Computed values

r2SCAN predicts that rhombohedral Al3B4N6As [R3m, No. 160] (under biaxial strain of +1.6% in the (0001) plane) has a lattice constant a of 2.976 Å, a lattice constant c of 50.51 Å, a density of 3.642 g/cm³, a mean distance to the nearest neighbour of 1.665 Å, a shortest distance from As to its first shell of neighbours of 1.952 Å and a strain normal to the (0001) plane of -0.443 %. PBEsol gives tetragonal K2BaTa2O7 [I4/mmm, No. 139] a lowest optical phonon at the zone centre (negative if imaginary) of 68.72 cm⁻¹, a mean electronic relative permittivity of 4.286, a long-wavelength refractive index (mean over directions) of 2.070 and a birefringence (extraordinary less ordinary index) of -0.162. r2SCAN predicts that rhombohedral Ba6Re2N6O [R-3, No. 148] (under biaxial strain of -1.6% in the (0001) plane) has a calculated band gap of 0.00 eV. SCAN gives thortveitite-type indium disilicate (under biaxial strain of -1.5% in the (010) plane) a calculated smallest direct gap of 3.566 eV. r2SCAN gives rhombohedral Ti5Si [R32, No. 155] (at 5 gigapascals) a volume of 15.6 Å³ per atom. HSE06 gives hexagonal Na2AgAuSe2 [P-6m2, No. 187] an energy of formation of -0.65 eV per atom. PBEsol predicts that hexagonal Ni6ZnIn [P-6m2, No. 187] (NSP calculation) has a volume of 11.7 Å³ per atom. r2SCAN predicts that tetragonal TiNb5Al2 [P-4m2, No. 115] has a density of 6.798 g/cm³, a mean distance to the nearest neighbour of 2.645 Å, a lattice constant a of 5.157 Å, a lattice constant c of 5.202 Å and a mean distance from the Nb site to its 14 nearest neighbours of 3.006 Å.